Calculated properties

DFT (r2SCAN) gives RuSmAsO (space group P4/nmm) a percent change of axes for 1 percent of volume (a) of 0.19 and a percent change of axes for 1 percent of volume (c) of 0.62.